DFT results

gaseous Ru(triaz)3, triaz: 1,3-diisopropyltriazenido by ωB97M-V//PBE0-D3(BJ) -> ground-spin-state multiplicity 2
Sc/W co-doped tetragonal HfO2 (P42/nmc) with 6.25% Sc and 3.12% W on the cation sites, stress-free, Hf29Sc2WO64 SQS supercell, one configuration by r2SCAN+rVV10 (remark: not checked against measurements) -> one third of the trace of the optical dielectric tensor 4.81
a-InGaZnO (In:Ga:Zn = 1:2:1), In atom (neighbours O at 2.11, 2.11, 2.13 and 2.17 Å; H at 1.88 Å; nearest metal Ga at 3.06 Å; 1.88 Å from the defect) at an O vacancy holding one H (charge +1; as H on metal; the missing O was bonded to 2 In and 1 Ga; nearest metals In at 2.0 Å, In at 2.1 Å, Ga at 3.0 Å, In at 3.3 Å and Zn at 3.3 Å) by LAK ΔSCF on r2SCAN geometries (remark: not checked against measurements; a learned potential made the glass; without the cell's charged background, about 0.2 eV higher per unit of positive charge) -> core-electron binding energy shift ΔCEBE of In 3d from the In mean in the defect-free film 0.08 eV
gaseous MoCp2Cl⁺, singlet, cation of: chlorobis(cyclopentadienyl)molybdenum by r2SCAN-D4//ωB97X-D3(BJ) (remark: a ground state's spin is unsure) -> singlet–triplet electronic energy gap (E_T − E_S) -0.02 eV
gas-phase reaction CFCl3 → CCl3 + F by a collision-limit estimate on CCSD(T)//PBE0-D3(BJ) (remark: not checked against measurements) -> upper bound on log10(k∞/s⁻¹) at 200 °C -30.2, upper bound on log10(k∞/s⁻¹) at 300 °C -21.9, upper bound on log10(k∞/s⁻¹) at 400 °C -16.0
HfO2 (#14), baddeleyite-type, a < b < c setting, β = 100°, fully relaxed uniaxial tension in the [100] direction by HSE06 on r2SCAN geometries (remark: the same calculation in r2SCAN missed its lab check) -> tensile σ_ideal (estimated at r2SCAN ε_peak) 28.0 GPa
decomposition of surface-bound AlCl2 to surface-bound AlCl and chlorine adatom on Rh(211) by optB88-vdW//rev-vdW-DF2 (remark: this method puts whole depositions too far uphill) -> ΔE of reaction with adsorbates at infinite separation -0.41 eV
wet-etch step in which aqueous H3O⁺ hydrolyzes the Si-C bond of a Si(CH2SiH3)F2-CH2SiH3 cluster representing SiC or SiCO, explicit solvation by 3 extra waters, 1 molar etchant, direct channel, not via an adduct by LC-ωPBE-D3(BJ)/SMD//B3LYP-D4 (remark: this method missed its lab check; probably too high, as the hydronium must stay beside the bond) -> Gibbs free energy barrier at 25 °C (largest rise from the reactants or any preceding minimum) 200.1 kJ mol⁻¹, log10 k (Eyring, per bond, k in s⁻¹, 25 °C, 1 M etchant) -22.3